- BaPd(010)/Y<sub>2</sub>GeO<sub>5</sub>(20-1) interface: r²SCAN+rVV10 d<sub>min</sub> (film–substrate) 2.60 Å, interface dipole potential step ΔV -0.42 eV
- Nb<sub>4</sub>O<sub>5</sub>(101)/AlInN<sub>2</sub>(110) [wurtzite (10-10)] interface: r²SCAN+rVV10 d<sub>min</sub> (film–substrate) 1.84 Å, interface dipole potential step ΔV -0.36 eV
- Tc(10-11)/HfSiO<sub>4</sub>(110) interface: r²SCAN+rVV10 d<sub>min</sub> (film–substrate) 2.05 Å, interface dipole potential step ΔV 0.24 eV
- MgB<sub>2</sub>(10-11)/MgF<sub>2</sub>(100) interface: r²SCAN+rVV10 d<sub>min</sub> (film–substrate) 1.81 Å, interface dipole potential step ΔV -0.64 eV